At the BEEF-vdW level, a neutral Fe vacancy in ScFe4Ga (F-43m) (24-atom cell, from the pure elements) (remark: doubtful: it includes the strain energy of another functional's geometry) shows a defect formation energy of 1.69 eV. At the PET-OMAD-S (machine-learned potential) level, neutral antisite Al on the Nb sublattice (Al$_\text{Nb}$) (14-fold site) in Nb$_{3}$Ru$_{4}$Al (P4/mmm, tetragonal) (relative to the pure elements, supercell of 32 atoms) shows a defect formation energy of -1.70 eV. According to MACE-MPA-0 (machine-learned potential), a neutral Mg-on-Ga antisite in MgZrGa2 (P4/mmm) (32-atom cell, from the pure elements) has a defect formation energy of 0.82 eV. According to PET-OMAD-S+D3(BJ) (machine-learned potential), a neutral Te self-interstitial (Te$_\text{i}$) in CdHg$_{2}$ZnTe$_{4}$ (P$\bar{4}$m2, tetragonal) (relative to the pure elements, supercell of 32 atoms) has a defect formation energy of 1.34 eV.